Computed values

When orthorhombic tantalum pentoxide (Cmcm) is calculated with r²SCAN, the bulk over shear modulus is 3.33, the longitudinal sound speed is 4.81 km/s, the transverse sound speed is 2.22 km/s, the mean sound speed is 2.51 km/s, the Debye temperature is 309 K and the minimum lattice thermal conductivity is 0.88 W/(m K). Measurements on Ta2O5 (phase not stated) find a longitudinal speed of sound of 4.8 km/s (textured polycrystalline sputtered film) and a transverse speed of sound of 2.6 km/s (textured polycrystalline sputtered film). We ran r²SCAN on Ba10(PO4)6S (P-3) and found that its bulk over shear modulus is 2.19, its longitudinal sound speed is 4.75 km/s, its transverse sound speed is 2.53 km/s, its mean sound speed is 2.83 km/s, its Debye temperature is 327 K and its minimum lattice thermal conductivity is 0.82 W/(m K).